According to r²SCAN, Si migration by the interstitial mechanism in TaB2 in P6/mmm (remark: not checked against measurements; the ideal crystal is unstable in this method) has a ΔE (true interstitial − most stable form, on a host atom's site) of 3.21 eV.
At the r²SCAN level, Ta migration by the interstitial mechanism in WC in P-6m2 (remark: not checked against measurements) shows a ΔE (true interstitial − most stable form, on a host atom's site) of 1.00 eV.